Relaxed structures from a DFT study of interstitial H near the interface of ZrO2/SiO2 on Si(001)

They can include metastable forms and reference structures, such as a clean host or a free molecule. Learned potentials proposed many of the starting structures, and made any amorphous part.

A periodic cell (H5O130Si122Zr33, charge +1), relaxed in r2SCAN:
290
Lattice="10.8885 0 0 0 10.8885 0 1.0815 -0.3679 38.1182" pbc="T T T"
O 2.868 2.744 0.146
O 8.325 8.123 0.192
Si 4.047 3.868 0.31
Si 9.464 9.283 0.292
Si 2.001 7.054 0.423
Si 4.098 9.389 0.433
Si 1.607 1.752 0.451
Si 7.204 6.987 0.511
Si 7.521 1.813 0.589
Si 9.191 3.591 0.627
Si 2.833 0.06 1.634
Si 0.242 8.162 1.574
Si 8.486 0.033 1.738
Si 5.683 2.791 1.674
Si 8.312 5.4 1.811
Si 3.04 5.47 1.751
Si 5.637 8.208 1.76
Si 0.111 2.781 1.88
Si 4.277 1.388 2.997
Si 9.783 6.806 3.023
Si 1.534 9.546 3.025
Si 1.568 4.171 3.101
Si 7.036 9.585 3.069
Si 9.79 1.308 3.217
Si 6.934 4.118 3.179
Si 4.352 6.818 3.153
Si 5.633 0.04 4.408
Si 2.934 2.748 4.401
Si 2.918 8.202 4.41
Si 8.405 8.179 4.394
Si 0.261 -0.038 4.519
Si 8.355 2.72 4.462
Si 0.218 5.504 4.466
Si 5.652 5.479 4.558
Si 1.611 1.385 5.816
Si 6.985 1.377 5.805
Si 4.256 4.093 5.826
Si 9.737 4.104 5.8
Si 7.061 6.849 5.832
Si 1.572 6.86 5.807
Si 9.737 9.511 5.82
Si 4.288 9.555 5.789
Si 8.364 0.011 7.139
Si 2.954 0.029 7.187
Si 0.217 2.741 7.158
Si 5.64 2.742 7.164
Si 2.913 5.484 7.159
Si 8.397 5.462 7.19
Si 0.208 8.173 7.189
Si 5.664 8.203 7.164
Si 9.719 1.374 8.504
Si 1.565 4.129 8.518
Si 7.001 4.095 8.525
Si 4.296 6.821 8.52
Si 1.572 9.541 8.528
Si 7.03 9.56 8.53
Si 4.318 1.391 8.551
Si 9.747 6.821 8.565
Si 5.696 0.036 9.898
Si 11.057 -0.008 9.859
Si 8.348 2.72 9.881
Si 2.957 2.797 9.864
Si 5.651 5.458 9.891
Si 11.101 5.456 9.913
Si 2.951 8.191 9.887
Si 8.37 8.192 9.905
Si 1.563 1.394 11.102
Si 9.685 4.1 11.224
Si 4.355 9.547 11.229
Si 7.029 1.37 11.318
Si 4.319 4.116 11.302
Si 1.585 6.833 11.251
Si 6.991 6.832 11.252
Si 9.705 9.551 11.299
Si 2.97 0.1 12.431
Si 11.059 2.669 12.461
Si 2.965 5.523 12.636
Si 8.344 5.481 12.606
Si 11.108 8.188 12.612
Si 8.328 -0.026 12.732
Si 5.678 2.739 12.689
Si 5.681 8.192 12.666
Si 1.526 4.052 13.742
Si 1.67 9.622 13.776
Si 4.28 1.322 13.966
Si 9.785 1.341 13.962
Si 9.733 6.834 13.975
Si 7.016 4.137 14.054
Si 4.255 6.922 14.082
Si 6.997 9.496 14.194
Si 2.621 2.526 15.093
Si 10.94 5.198 15.107
Si 0.56 0.2 15.194
Si 8.731 2.993 15.216
Si 3.274 8.774 15.248
Si 5.855 5.773 15.346
Si 5.085 10.408 15.281
Si 8.233 7.863 15.502
O 1.57 1.402 15.661
O 9.848 4.101 15.73
O 7.057 6.776 15.815
H 0.844 5.823 16.192
O 3.059 3.356 16.428
O 8.159 2.23 16.549
O 11.188 10.251 16.591
H 5.355 -0.049 16.684
O 2.47 8.629 16.711
O 5.13 5.399 16.764
O 8.887 8.12 17.006
Si 1.27 9.354 17.548
Si 7.866 2.734 18.049
Si 2.586 3.401 17.969
O 6.471 3.553 18.013
O 10.016 5.933 18.026
O 1.064 3.996 18.105
Si 5.302 4.657 18.172
Si 9.77 7.523 18.234
O 11.207 8.263 18.276
O 2.664 1.912 18.574
O 9.226 3.489 18.557
O 3.813 4.22 18.679
Si 10.5 4.516 18.66
O 1.968 10.255 18.704
O 7.51 1.491 18.997
O 5.903 5.6 19.359
Si 2.059 0.763 19.506
O 9 7.738 19.687
O 11.451 1.268 19.913
O 6.667 10.094 20.02
O 10.735 4.769 20.242
Si 7.557 0.552 20.286
O 9.138 0.225 20.526
O 2.944 0.582 20.855
Si 6.358 5.189 20.854
Si 10.412 1.016 21.096
O 7.813 4.561 21.136
Si 9.179 7.987 21.281
Zr 5.97 8.804 21.322
O 5.3 4.129 21.518
O 6.321 6.634 21.612
O 7.081 1.236 21.671
O 10.344 8.958 21.662
Zr 9.724 4.458 21.837
O 3.272 5.741 21.784
O 10.034 2.395 21.932
O 4.138 8.225 22.027
O 7.823 8.564 22.084
O 2.848 3.15 22.215
O 9.318 6.589 22.155
O 1.543 7.665 22.244
Si 3.916 4.344 22.286
O 11.116 0.29 22.375
Si 3.01 7.161 22.487
O 5.363 10.294 22.609
Zr 3.143 1.017 22.76
O 11.286 4.803 23.196
Zr 0.686 9.228 23.186
Zr 7.547 6.578 23.403
O 2.593 9.965 23.375
Zr 6.593 0.863 23.557
O 4.877 1.935 23.639
O 1.635 1.8 23.833
Zr 10.451 1.539 24.016
O 3.888 4.542 23.956
O 8.845 4.843 24.011
O 8.43 1.985 24.089
O 6.444 4.947 24.054
Zr 1.848 3.827 24.217
O 3.315 7.169 24.156
O 5.864 7.566 24.185
Zr 4.446 9.187 24.207
Zr 10.409 6.019 24.789
O 11.429 7.845 24.764
O 10.652 10.615 24.831
O 8.687 7.432 24.855
O 6.274 10.14 24.919
O 3.766 0.292 25.223
Zr 7.55 3.59 25.18
Zr 5.004 5.925 25.163
O 10.992 3.08 25.332
O 1.364 5.475 25.533
O 6.577 1.695 25.605
Zr 4.524 2.198 25.773
O 2.71 3.029 25.984
Zr 2.097 7.33 26.1
O 3.707 8.742 26.122
O 5.549 3.988 26.315
O 6.681 6.29 26.505
O 8.612 9.76 26.589
O 9.788 6.024 26.695
O 3.705 6.051 26.674
Zr 6.835 -0.224 26.804
Zr 8.314 7.593 26.872
Zr 10.527 10.43 26.904
O 1.501 0.79 27.023
O 1.296 9.148 27.001
Zr 3.066 10.459 27.039
O 8.035 3.769 27.072
O 9.943 1.474 27.151
Zr 0.964 2.747 27.236
O 4.739 0.95 27.507
O 6.441 8.902 27.711
Zr 6.544 4.942 28.073
O 9.97 7.999 28.125
O 1.728 6.827 28.153
O 7.318 1.084 28.322
O 10.439 3.949 28.324
O 2.325 3.779 28.419
Zr 8.925 2.505 28.56
Zr 3.268 5.569 28.667
O 8.062 6.186 28.683
Zr 10.024 5.908 28.876
O 5.181 6.423 29.01
O 2.911 9.553 28.979
O 10.644 10.365 29.046
O 4.859 3.808 29.119
Zr 0.852 8.56 29.121
Zr 5.647 1.578 29.468
O 0.907 1.919 29.529
O 7.334 3.464 29.57
Zr 5.747 8.345 29.564
O 5.423 10.51 29.936
O 3.676 1.418 30.026
H 5.121 4.074 30.019
Zr 2.379 2.993 30.346
O 11.046 7.04 30.283
O 9.275 1.869 30.464
O 2.757 5.199 30.534
O 7.376 8.207 30.545
Zr 3.447 10.301 30.743
Zr 10.909 0.53 30.779
O 9.609 4.66 30.91
O 1.135 9.422 31.028
O 4.427 8.511 31.128
O 5.885 2.431 31.437
Zr 7.973 3.262 31.595
O 1.95 0.905 31.828
O 1.102 3.673 31.889
O 3.627 3.464 32.135
Si 7.729 8.42 32.113
Si 10.629 4.52 32.15
O 7.04 4.951 32.21
Zr 11.214 7.931 32.344
O 9.208 7.896 32.356
O 9.902 0.043 32.459
O 2.448 7.251 32.497
O 7.468 9.969 32.486
Si 4.865 2.612 32.707
Zr 2.566 5.213 32.686
O 7.877 1.714 32.816
O 11.267 5.86 32.777
O 3.183 9.873 32.944
O 6.546 7.599 32.954
Si 8.431 0.236 33.123
O 4.235 1.172 33.115
Si 2.736 0.519 33.225
O 4.75 5.969 33.176
Zr 4.103 8.003 33.245
O 9.784 3.642 33.263
Si 6.401 5.949 33.284
O 5.453 3.34 34.038
O 11.2 8.75 34.14
O 1.903 0.807 34.536
O 2.428 5.221 34.637
O 8.271 0.072 34.74
O 7.227 5.814 34.675
Si 9.998 3.466 34.932
O 3.419 7.616 35.066
O 11.523 2.921 35.269
O 8.8 2.524 35.423
O 9.252 7.489 35.415
O 3.493 2.566 35.512
O 9.658 4.937 35.492
Si 5.124 2.814 35.576
Si 10.742 8.165 35.577
O 6.211 1.584 35.692
Si 1.96 1.988 35.663
Si 8.497 6.075 35.674
Si 2.422 6.459 35.685
Si 7.825 1.259 35.754
O 11.806 6.999 35.924
O 5.454 3.817 36.814
O 10.804 9.247 36.806
O 1.87 1.294 37.117
O 2.836 5.881 37.136
O 8.171 0.806 37.249
O 7.857 6.019 37.159
H 5.821 9.586 37.331
H 10.752 3.637 37.411
O 4.099 7.881 38.073

A periodic cell (H5O130Si122Zr33, charge +1), relaxed in r2SCAN:
290
Lattice="10.8885 0 0 0 10.8885 0 1.0815 -0.3679 38.1182" pbc="T T T"
O 2.868 2.735 0.129
O 8.311 8.094 0.188
Si 4.045 3.86 0.306
Si 9.444 9.26 0.299
Si 1.608 1.74 0.434
Si 1.992 7.039 0.416
Si 4.092 9.372 0.431
Si 7.186 6.965 0.518
Si 7.503 1.786 0.595
Si 9.178 3.562 0.623
Si 2.826 0.047 1.626
Si 0.233 8.145 1.571
Si 8.474 0.011 1.744
Si 5.673 2.776 1.677
Si 3.029 5.456 1.747
Si 8.304 5.376 1.807
Si 5.624 8.191 1.764
Si 0.105 2.758 1.869
Si 4.266 1.373 2.996
Si 9.774 6.787 3.019
Si 1.527 9.532 3.02
Si 1.558 4.151 3.095
Si 7.024 9.565 3.074
Si 9.785 1.289 3.213
Si 6.927 4.099 3.18
Si 4.34 6.8 3.155
Si 5.623 0.024 4.409
Si 2.925 2.732 4.4
Si 2.908 8.188 4.409
Si 8.397 8.16 4.394
Si 8.35 2.702 4.461
Si 0.209 5.486 4.462
Si 0.254 10.833 4.518
Si 5.645 5.462 4.558
Si 1.603 1.369 5.815
Si 6.979 1.36 5.805
Si 4.248 4.077 5.825
Si 9.731 4.088 5.8
Si 1.563 6.843 5.805
Si 7.054 6.832 5.833
Si 4.28 9.54 5.79
Si 9.731 9.494 5.819
Si 8.358 -0.006 7.139
Si 2.947 0.015 7.188
Si 0.211 2.726 7.159
Si 5.634 2.727 7.163
Si 8.39 5.446 7.191
Si 2.906 5.469 7.158
Si 5.657 8.188 7.165
Si 11.09 8.156 7.189
Si 9.713 1.358 8.504
Si 1.559 4.114 8.519
Si 6.995 4.08 8.526
Si 4.29 6.806 8.52
Si 1.565 9.526 8.528
Si 7.024 9.545 8.532
Si 4.312 1.377 8.552
Si 9.741 6.805 8.566
Si 5.691 0.023 9.898
Si 11.052 -0.023 9.859
Si 8.344 2.705 9.881
Si 2.952 2.783 9.866
Si 5.645 5.444 9.891
Si 11.095 5.441 9.915
Si 2.946 8.177 9.886
Si 8.364 8.176 9.908
Si 1.558 1.379 11.105
Si 9.68 4.083 11.227
Si 4.35 9.534 11.228
Si 7.024 1.358 11.319
Si 4.314 4.103 11.304
Si 1.581 6.819 11.251
Si 6.986 6.814 11.254
Si 9.702 9.536 11.3
Si 2.964 0.085 12.433
Si 11.057 2.655 12.467
Si 2.961 5.512 12.638
Si 8.337 5.462 12.61
Si 11.106 8.174 12.613
Si 8.326 -0.038 12.732
Si 5.675 2.728 12.692
Si 5.677 8.181 12.663
Si 1.525 4.04 13.747
Si 1.665 9.608 13.78
Si 4.276 1.31 13.966
Si 9.781 1.327 13.967
Si 9.729 6.817 13.97
Si 7.011 4.12 14.066
Si 4.251 6.915 14.08
Si 6.995 9.483 14.19
Si 2.621 2.515 15.1
Si 10.936 5.185 15.109
Si 0.557 0.187 15.199
Si 8.728 2.974 15.23
Si 5.849 5.767 15.347
Si 3.274 8.767 15.252
Si 5.087 10.398 15.278
Si 8.233 7.85 15.496
O 1.567 1.391 15.659
O 9.845 4.088 15.73
O 7.056 6.766 15.813
H 0.839 5.814 16.191
O 3.06 3.334 16.439
O 8.174 2.206 16.568
O 11.192 10.246 16.6
H 5.359 -0.059 16.681
O 2.48 8.636 16.72
O 5.109 5.411 16.76
O 8.898 8.113 16.99
Si 1.278 9.355 17.56
Si 2.589 3.392 17.982
O 6.479 3.573 17.968
O 10.019 5.929 18.025
Si 7.864 2.74 18.058
O 1.067 3.991 18.108
Si 5.303 4.664 18.165
Si 9.776 7.521 18.225
O 11.216 8.254 18.273
O 2.664 1.909 18.602
O 9.228 3.49 18.563
O 3.82 4.215 18.68
Si 10.504 4.515 18.666
O 1.968 10.256 18.719
O 7.47 1.53 19.034
O 5.915 5.602 19.345
Si 2.059 0.758 19.536
O 8.999 7.755 19.668
O 11.45 1.262 19.936
O 6.642 10.118 20.037
O 10.742 4.775 20.245
Si 7.533 0.576 20.313
O 9.118 0.252 20.525
Si 6.366 5.212 20.849
O 2.939 0.576 20.886
Si 10.395 1.03 21.11
O 7.823 4.582 21.131
Si 9.194 8.017 21.258
Zr 5.962 8.822 21.343
O 5.295 4.156 21.497
O 6.337 6.672 21.578
O 10.372 8.977 21.623
O 7.068 1.237 21.71
Zr 9.729 4.482 21.843
O 3.26 5.759 21.751
O 10.032 2.417 21.939
O 4.117 8.243 21.998
O 9.336 6.619 22.134
O 7.843 8.597 22.072
O 2.855 3.147 22.207
Si 3.903 4.362 22.255
O 1.524 7.658 22.263
O 11.069 0.295 22.4
Si 3.001 7.172 22.474
O 5.343 10.312 22.643
Zr 3.156 1.027 22.793
O 11.299 4.821 23.21
Zr 0.675 9.23 23.195
Zr 7.575 6.641 23.382
O 2.57 9.966 23.374
Zr 6.585 0.861 23.603
O 4.89 1.96 23.677
O 1.622 1.813 23.83
O 3.866 4.577 23.919
O 6.463 5.017 23.932
Zr 10.437 1.547 24.027
O 8.857 4.883 24.01
O 8.415 2.007 24.085
O 3.326 7.186 24.146
O 5.876 7.619 24.139
Zr 1.856 3.832 24.222
Zr 4.427 9.2 24.217
Zr 10.425 6.036 24.806
O 11.456 7.85 24.791
O 10.641 10.619 24.843
O 8.714 7.473 24.861
O 6.237 10.145 24.977
Zr 7.527 3.629 25.121
Zr 5.019 5.939 25.088
O 3.723 0.313 25.203
O 10.987 3.091 25.339
O 6.59 1.681 25.643
O 1.372 5.474 25.565
Zr 4.538 2.21 25.819
O 2.713 3.037 25.999
O 5.602 4.023 26.064
Zr 2.13 7.311 26.137
O 3.724 8.747 26.148
O 6.693 6.295 26.456
O 8.593 9.788 26.615
O 3.755 6.02 26.655
O 9.77 6.013 26.699
Zr 6.792 -0.214 26.861
Zr 8.291 7.614 26.865
Zr 10.519 10.408 26.907
O 1.478 0.79 27.026
O 8.006 3.754 27.045
O 1.299 9.133 27.024
Zr 3.048 10.464 27.032
O 9.932 1.467 27.154
Zr 0.944 2.739 27.229
O 4.728 0.896 27.487
O 6.505 8.842 27.734
Zr 6.499 4.922 28.003
O 9.984 7.989 28.113
O 1.835 6.833 28.2
O 7.279 1.146 28.328
O 10.404 3.942 28.34
Zr 8.899 2.509 28.517
O 2.256 3.736 28.469
O 4.909 3.674 28.597
Zr 3.343 5.457 28.644
O 8.035 6.179 28.704
Zr 9.985 5.905 28.849
O 5.198 6.393 29.017
O 2.834 9.654 29.029
O 10.62 10.35 29.043
Zr 0.85 8.536 29.14
Zr 5.606 1.891 29.356
O 11.722 1.895 29.569
O 7.307 3.481 29.578
Zr 5.749 8.323 29.563
O 5.427 10.503 29.86
O 3.726 1.523 30.056
O 11.013 7.002 30.289
Zr 2.316 2.963 30.39
O 9.194 1.87 30.486
O 2.842 5.117 30.543
O 7.289 8.017 30.677
Zr 3.607 10.367 30.704
Zr 10.908 0.469 30.787
O 9.507 4.666 30.962
O 4.428 8.488 31.122
O 0.972 9.401 31.07
H 7.282 5.799 31.342
O 5.871 2.577 31.445
Zr 7.994 3.141 31.553
O 1.953 0.918 31.796
O 1.023 3.705 31.885
O 7.071 5.232 32.105
Si 10.55 4.531 32.181
Si 7.674 8.437 32.191
O 3.508 3.414 32.261
O 9.138 7.888 32.445
Zr 11.147 7.925 32.355
O 7.44 10.004 32.435
O 9.875 0.08 32.492
O 2.384 7.242 32.468
Si 4.838 2.638 32.708
Zr 2.484 5.201 32.668
O 11.192 5.857 32.823
O 7.811 1.7 32.858
O 3.178 9.886 32.909
Si 8.403 0.232 33.14
O 4.277 1.149 33.068
O 6.497 7.7 33.131
Si 2.752 0.537 33.184
O 4.735 5.98 33.199
Zr 4.011 8.024 33.226
O 9.723 3.622 33.285
Si 6.342 6.06 33.374
O 5.477 3.364 34.026
O 11.176 8.741 34.157
O 1.929 0.819 34.502
O 2.408 5.223 34.625
O 8.225 0.029 34.748
O 7.244 5.726 34.659
Si 9.988 3.429 34.949
O 3.362 7.627 35.057
O 11.523 2.907 35.254
O 8.808 2.468 35.443
O 9.23 7.454 35.419
O 3.503 2.577 35.489
O 9.648 4.895 35.523
Si 1.974 1.986 35.641
Si 5.131 2.829 35.566
Si 10.718 8.146 35.586
O 6.2 1.587 35.686
Si 8.498 6.037 35.694
Si 2.393 6.451 35.682
Si 7.803 1.225 35.767
O 11.773 6.973 35.939
O 5.457 3.823 36.812
O 10.774 9.229 36.812
O 1.884 1.286 37.09
O 2.828 5.871 37.126
O 7.826 5.999 37.161
O 8.134 0.767 37.262
H 5.818 9.566 37.329
H 10.741 3.599 37.405
O 4.093 7.864 38.067

A periodic cell (H5O130Si122Zr33, charge +1), relaxed in r2SCAN:
290
Lattice="10.8885 0 0 0 10.8885 0 1.0815 -0.3679 38.1182" pbc="T T T"
O 2.849 2.712 0.134
O 8.32 8.084 0.198
Si 4.026 3.839 0.304
Si 9.447 9.256 0.301
Si 1.595 1.71 0.441
Si 1.999 7.04 0.441
Si 4.101 9.365 0.439
Si 7.206 6.943 0.522
Si 7.512 1.784 0.586
Si 9.184 3.561 0.62
Si 2.831 0.033 1.636
Si 0.235 8.143 1.581
Si 8.473 0.007 1.744
Si 5.672 2.766 1.667
Si 3.033 5.442 1.755
Si 8.316 5.364 1.823
Si 5.635 8.173 1.76
Si 0.104 2.748 1.87
Si 4.273 1.363 2.998
Si 9.784 6.778 3.029
Si 1.533 9.521 3.03
Si 1.56 4.138 3.098
Si 7.029 9.553 3.072
Si 9.786 1.28 3.215
Si 6.928 4.084 3.179
Si 4.35 6.786 3.156
Si 5.629 0.011 4.408
Si 2.931 2.721 4.402
Si 2.916 8.173 4.412
Si 8.403 8.151 4.397
Si 8.351 2.689 4.464
Si 0.218 5.474 4.468
Si 0.259 10.826 4.521
Si 5.652 5.449 4.56
Si 6.984 1.346 5.807
Si 1.61 1.358 5.817
Si 4.255 4.065 5.827
Si 9.735 4.076 5.801
Si 1.573 6.83 5.81
Si 7.061 6.82 5.834
Si 4.287 9.528 5.791
Si 9.737 9.484 5.822
Si 8.365 -0.018 7.141
Si 2.955 0.003 7.189
Si 0.218 2.715 7.16
Si 5.641 2.715 7.165
Si 8.398 5.435 7.192
Si 2.915 5.457 7.162
Si 0.209 8.145 7.19
Si 5.665 8.177 7.166
Si 9.721 1.347 8.505
Si 1.567 4.101 8.521
Si 7.003 4.068 8.526
Si 4.299 6.795 8.521
Si 1.574 9.514 8.528
Si 7.032 9.532 8.534
Si 4.319 1.365 8.553
Si 9.75 6.794 8.566
Si 5.7 0.011 9.899
Si 11.061 -0.034 9.86
Si 8.353 2.694 9.881
Si 2.961 2.771 9.867
Si 5.654 5.432 9.892
Si 11.104 5.431 9.916
Si 2.955 8.166 9.886
Si 8.373 8.164 9.909
Si 1.568 1.367 11.105
Si 9.69 4.071 11.227
Si 4.359 9.522 11.228
Si 7.033 1.346 11.319
Si 4.324 4.091 11.305
Si 1.591 6.808 11.251
Si 6.995 6.802 11.255
Si 9.712 9.524 11.3
Si 2.974 0.073 12.434
Si 11.068 2.644 12.466
Si 8.347 5.448 12.609
Si 2.972 5.501 12.638
Si 11.116 8.162 12.613
Si 8.337 -0.049 12.731
Si 5.686 2.716 12.692
Si 5.687 8.169 12.663
Si 1.536 4.028 13.746
Si 1.676 9.596 13.782
Si 4.287 1.298 13.965
Si 9.793 1.315 13.964
Si 9.74 6.804 13.968
Si 7.023 4.107 14.066
Si 4.262 6.903 14.081
Si 7.007 9.472 14.188
Si 2.633 2.503 15.098
Si 10.947 5.173 15.108
Si 0.568 0.176 15.199
Si 8.742 2.961 15.227
Si 5.862 5.754 15.345
Si 3.288 8.758 15.253
Si 5.1 10.387 15.277
Si 8.245 7.838 15.491
O 1.578 1.38 15.659
O 9.857 4.076 15.731
O 7.068 6.755 15.813
H 0.851 5.803 16.189
O 3.074 3.321 16.438
O 8.193 2.188 16.566
O 11.205 10.237 16.602
H 5.372 -0.069 16.68
O 2.498 8.632 16.724
O 5.123 5.395 16.759
O 8.915 8.102 16.983
Si 1.293 9.347 17.561
Si 2.601 3.379 17.979
O 6.482 3.54 17.957
O 10.033 5.918 18.024
Si 7.876 2.723 18.053
O 1.077 3.976 18.104
Si 5.317 4.641 18.16
Si 9.793 7.51 18.217
O 11.233 8.241 18.269
O 2.677 1.898 18.603
O 9.233 3.483 18.561
O 3.831 4.204 18.678
Si 10.515 4.502 18.661
O 1.975 10.247 18.727
O 7.493 1.515 19.035
O 5.942 5.572 19.337
Si 2.069 0.751 19.54
O 9.015 7.75 19.659
O 0.569 1.261 19.933
O 6.663 10.11 20.047
O 10.757 4.757 20.242
Si 7.546 0.573 20.324
O 9.13 0.255 20.554
Si 6.375 5.195 20.849
O 2.943 0.571 20.893
Si 10.416 1.029 21.118
O 7.834 4.577 21.154
Si 9.214 8.014 21.246
Zr 5.973 8.81 21.341
O 5.289 4.146 21.488
O 6.344 6.664 21.56
O 10.377 8.993 21.612
O 7.065 1.241 21.712
O 3.255 5.75 21.73
Zr 9.752 4.476 21.847
O 10.049 2.412 21.956
O 4.12 8.237 21.969
O 9.371 6.616 22.12
O 7.86 8.578 22.067
O 2.846 3.132 22.204
Si 3.89 4.349 22.237
O 1.527 7.66 22.239
O 11.117 0.306 22.401
Si 3.003 7.169 22.445
O 5.341 10.308 22.635
Zr 3.156 1.025 22.801
O 11.322 4.799 23.229
Zr 0.68 9.225 23.182
Zr 7.607 6.631 23.352
O 2.577 9.954 23.38
Zr 6.576 0.856 23.603
O 4.885 1.955 23.691
O 1.646 1.812 23.882
O 3.863 4.574 23.9
O 6.484 5.006 23.883
Zr 10.451 1.545 24.035
O 8.873 4.859 23.997
O 8.421 1.982 24.093
O 3.332 7.185 24.12
O 5.894 7.614 24.098
Zr 4.433 9.194 24.203
Zr 1.872 3.826 24.26
Zr 10.42 6.002 24.831
O 11.455 7.825 24.768
O 10.632 10.607 24.828
O 8.725 7.433 24.863
Zr 5.058 5.928 25.024
O 6.248 10.123 24.956
Zr 7.532 3.608 25.109
O 3.729 0.307 25.21
O 10.991 3.089 25.367
O 1.383 5.47 25.589
O 6.584 1.654 25.654
Zr 4.545 2.186 25.861
O 5.609 4.009 26.004
O 2.723 3.061 26.086
Zr 2.128 7.328 26.085
O 3.725 8.734 26.133
O 6.699 6.249 26.421
O 3.774 5.995 26.585
O 8.607 9.731 26.632
O 9.767 5.964 26.712
Zr 6.799 10.618 26.847
Zr 8.294 7.554 26.877
Zr 10.52 10.405 26.9
O 1.481 0.778 27.013
O 7.999 3.711 27.031
O 1.278 9.106 27.004
Zr 3.038 10.438 27.037
O 9.937 1.45 27.153
Zr 0.921 2.724 27.262
O 4.734 0.826 27.491
O 6.477 8.786 27.687
Zr 6.497 4.859 27.97
O 1.916 6.845 28.175
O 9.972 7.895 28.171
O 7.278 1.07 28.33
O 10.372 3.891 28.351
Zr 8.877 2.447 28.55
O 4.883 3.564 28.481
Zr 3.348 5.432 28.46
O 2.15 3.816 28.603
O 7.99 6.149 28.671
Zr 9.929 5.839 28.914
O 5.18 6.313 28.972
O 2.796 9.622 29.022
O 10.595 10.299 29.021
Zr 0.829 8.48 29.14
Zr 5.602 1.815 29.341
O 0.878 1.812 29.542
Zr 5.764 8.267 29.531
O 7.259 3.413 29.554
O 5.413 10.428 29.841
O 3.71 1.431 30.031
O 11.089 6.89 30.286
Zr 2.321 2.838 30.403
O 9.236 1.849 30.462
O 3.272 5.131 30.594
O 7.354 8.131 30.568
Zr 3.6 10.287 30.697
Zr 10.841 0.424 30.775
H 4.205 5.208 30.846
O 9.478 4.674 30.922
O 4.413 8.401 31.081
O 0.92 9.34 31.06
O 5.765 2.523 31.411
Zr 7.875 3.214 31.578
O 1.047 3.844 31.712
O 1.902 0.874 31.806
Si 10.524 4.538 32.133
Si 7.657 8.361 32.139
O 3.417 3.323 32.319
O 7.027 4.918 32.258
O 9.131 7.828 32.402
Zr 11.127 7.881 32.369
O 9.805 0.011 32.458
O 2.384 7.157 32.469
O 7.38 9.907 32.5
Si 4.785 2.561 32.718
O 7.745 1.655 32.784
Zr 2.452 5.154 32.78
O 11.153 5.82 32.883
O 3.143 9.798 32.875
O 6.463 7.546 32.977
Si 8.334 0.194 33.112
O 4.241 1.058 33.051
Si 2.715 0.446 33.179
O 9.79 3.538 33.22
O 4.695 5.884 33.172
Zr 4.054 7.936 33.188
Si 6.349 5.894 33.321
O 5.415 3.274 34.039
O 11.165 8.716 34.156
O 1.911 0.732 34.512
O 8.203 0.029 34.731
O 2.374 5.174 34.697
O 7.173 5.785 34.715
Si 9.978 3.398 34.897
O 3.385 7.576 35.032
O 11.502 2.843 35.238
O 8.771 2.469 35.392
O 9.628 4.876 35.439
O 9.23 7.435 35.432
O 3.466 2.507 35.503
Si 1.942 1.911 35.644
Si 5.093 2.769 35.582
Si 10.709 8.134 35.593
O 6.181 1.546 35.721
Si 8.478 6.017 35.679
Si 2.4 6.451 35.713
Si 7.793 1.216 35.756
O 11.786 6.982 35.955
O 5.418 3.792 36.805
O 10.768 9.226 36.813
O 1.856 1.231 37.105
O 8.169 0.771 37.245
O 2.834 5.87 37.152
O 7.875 5.944 37.178
H 5.825 9.563 37.338
H 10.734 3.61 37.398
O 4.096 7.861 38.077
